Calculated properties

* hexagonal Y$_{4}$CaSi$_{3}$O$_{13}$ [No. 173]: r2SCAN+SOC spin splitting of the valence band 0.00 meV, spin-orbit-induced spin splitting in the conduction band 0.00 meV
* K3TlLa2O6 [C2/m]: r2SCAN+SOC spin splitting of the valence band 0.00 meV, k-linear spin-splitting coefficient of the valence band 0.00 eV Å, spin-orbit-induced spin splitting in the conduction band 0.00 meV, coefficient α of the linear-in-k spin splitting in the conduction band 0.00 eV Å
* trigonal HfInCsF$_{6}$ [No. 149]: r2SCAN+SOC spin splitting of the valence band 6 meV, spin-orbit-induced spin splitting in the conduction band 0.00 meV
* orthorhombic MgRb$_{2}$H$_{4}$ [No. 62]: r2SCAN+SOC spin splitting of the valence band 0.00 meV, k-linear spin-splitting coefficient of the valence band 0.00 eV Å, spin-orbit-induced spin splitting in the conduction band 0.00 meV, coefficient α of the linear-in-k spin splitting in the conduction band 0.00 eV Å